Simulation summary

Within harmonic transition-state theory on optB88-vdW//rev-vdW-DF2, Rh(CO)2(ads) → Rh(CO)(ads) + CO(ads) on Rh(100) (remark: the same calculation in rev-vdW-DF2 missed its lab check on barriers; an earlier saddle may be higher) is found to have a log10 of the forward rate constant in s⁻¹ (200 °C) of 9.9, a log10 of the forward rate constant in s⁻¹ (300 °C) of 10.2, a log10 of the forward rate constant in s⁻¹ (400 °C) of 10.5 and a log10 of the backward rate constant in s⁻¹ (300 °C, per site at unit coverages) of 11.8. Within harmonic transition-state theory on optB88-vdW//rev-vdW-DF2, the reaction Ru(cymene)(chd)* + O* → Ru(cymene)* + cyclo[CH(O)CH2CH2CHCHCH]* on Ru(10-11) (chd: 1,3-cyclohexadiene, cymene: p-cymene) (remark: the same calculation in rev-vdW-DF2 missed its lab check on barriers; the path may rise further; a much lower path may exist; only an estimate, as no saddle converged) is found to have a log10 of the forward rate constant in s⁻¹ (200 °C, per site at unit coverages) of -4.0, a log10 of the forward rate constant in s⁻¹ (300 °C, per site at unit coverages) of -1.0, a log10 of the forward rate constant in s⁻¹ (400 °C, per site at unit coverages) of 1.2 and a log10 of the backward rate constant in s⁻¹ (300 °C, per site at unit coverages) of -20.8. Within harmonic transition-state theory on RPBE//rev-vdW-DF2, the reaction Ir(MeCp)(chd)* → Ir(cyclo[C(CH2)CHCHCHCH])(chd)* + H* on Ir(211) precovered with 1.6 (MeCp) per nm² (1.82 nm² cell, chd: 1,3-cyclohexadiene) (remark: an adsorbate's ring lies on the surface, and has nearly left its metal; may be too fast, as any rise to the separated fragments isn't counted; the reactant is unbound in this method, so this means little) is found to have a log10 of the forward rate constant in s⁻¹ (200 °C) of 13.0, a log10 of the forward rate constant in s⁻¹ (300 °C) of 13.1 and a log10 of the forward rate constant in s⁻¹ (400 °C) of 13.1. the reaction Mo((CH3)3CN)2Cl2* → Mo((CH3)3CN)2Cl* + Cl* on Mo(110) precovered with 6.8 Cl per nm² (1.75 nm² cell) was studied in harmonic transition-state theory on RPBE//rev-vdW-DF2 (remark: a ligand has nearly left the adsorbed molecule; an earlier saddle may be higher; may be too fast, as any rise to the separated fragments isn't counted; the reactant is unbound in this method, so this means little), where its log10 of the forward rate constant in s⁻¹ (200 °C) equals 10.5, its log10 of the forward rate constant in s⁻¹ (300 °C) equals 10.9 and its log10 of the forward rate constant in s⁻¹ (400 °C) equals 11.2.